Task: estimate the r2SCAN+rVV10 result for Cr1 Te6 Ti2 (C2/m, monoclinic).
Answer: chromium electric field gradient (Vzz) 1.95 ×10²¹ V/m², Cr quadrupolar asymmetry parameter ηQ 0.98, magnitude of the Cr quadrupole coupling constant 7.06 MHz, highest nuclear quadrupole resonance frequency of chromium 4.05 MHz, titanium electric field gradient (Vzz) -2.53 ×10²¹ V/m² and Ti quadrupolar asymmetry parameter ηQ 0.03

Task: estimate the DFT-r2SCAN result for triclinic CaGe2O5.
Answer: calcium electric field gradient (Vzz) 4.91 ×10²¹ V/m², Ca quadrupolar asymmetry parameter ηQ 0.46, magnitude of the Ca quadrupole coupling constant 4.85 MHz and highest nuclear quadrupole resonance frequency of calcium 1.02 MHz

Q: What does r2SCAN+U give for LaCo3Cr4O12 (Im-3)?
A: The lanthanum electric field gradient (Vzz) is 0.00 ×10²¹ V/m², the cobalt electric field gradient (Vzz) is -11.8 ×10²¹ V/m², the Co quadrupolar asymmetry parameter ηQ is 0.19, the magnitude of the Co quadrupole coupling constant is 120 MHz, the highest nuclear quadrupole resonance frequency of cobalt is 25.7 MHz and the chromium electric field gradient (Vzz) is -0.28 ×10²¹ V/m².

Task: estimate the DFT-r2SCAN result for Ho2 K3 O6 Y1 (C2/m, monoclinic).
Answer: yttrium electric field gradient (Vzz) 8.57 ×10²¹ V/m² and Y quadrupolar asymmetry parameter ηQ 0.00

Task: estimate the DFT-r2SCAN result for Sb2 Sn1 Zr2 (P4/mbm, tetragonal).
Answer: zirconium electric field gradient (Vzz) 2.56 ×10²¹ V/m², Zr quadrupolar asymmetry parameter ηQ 0.76, magnitude of the Zr quadrupole coupling constant 10.9 MHz, highest nuclear quadrupole resonance frequency of zirconium 3.00 MHz, tin electric field gradient (Vzz) 50.3 ×10²¹ V/m² and Sn quadrupolar asymmetry parameter ηQ 0.00

Task: estimate the DFT-r2SCAN result for Sc2 Zn5 Zr1 (Amm2, orthorhombic).
Answer: zirconium electric field gradient (Vzz) 4.79 ×10²¹ V/m², Zr quadrupolar asymmetry parameter ηQ 0.70, magnitude of the Zr quadrupole coupling constant 20.4 MHz and highest nuclear quadrupole resonance frequency of zirconium 5.67 MHz

Q: What does r2SCAN+rVV10 give for Pa1 Rb1 S2 Se1 (P4/mmm, tetragonal)?
A: The rubidium electric field gradient (Vzz) is 0.66 ×10²¹ V/m², the Rb quadrupolar asymmetry parameter ηQ is 0.00, the magnitude of the Rb quadrupole coupling constant is 2.13 MHz, the highest nuclear quadrupole resonance frequency of rubidium is 1.06 MHz, the protactinium electric field gradient (Vzz) is 11.5 ×10²¹ V/m² and the Pa quadrupolar asymmetry parameter ηQ is 0.00.

Q: What does r2SCAN+rVV10 give for BaAu4Bi4 (P42/nmc)?
A: The barium electric field gradient (Vzz) is -2.73 ×10²¹ V/m², the Ba quadrupolar asymmetry parameter ηQ is 0.00, the magnitude of the Ba quadrupole coupling constant is 15.6 MHz, the highest nuclear quadrupole resonance frequency of barium is 7.78 MHz, the bismuth electric field gradient (Vzz) is 35.4 ×10²¹ V/m² and the Bi quadrupolar asymmetry parameter ηQ is 0.39.